First-principles data

HSE06 (partly with r2SCAN force constants) + T-matrix and Boltzmann transport gives Br substituting for C (Br_C) in β-silicon carbide (N_defect = 1e20 cm^-3, charge state +3, free-carrier scattering omitted) (remark: the same calculation in r2SCAN missed its lab check on dopants that give free carriers; may not be converged in the phonon mesh; from a small supercell, whose images affect the defect strongly) a κ_lat at room temperature with the defects modeled as pure mass disorder of 235 W/(m·K).